Calculated properties

Calculations on ScCa2BiO6 (R3) (+2.25% shear strain between [0001] and [11-20]) with GW (G0W0 from HSE06) yield a calculated energy gap of 4.67 eV.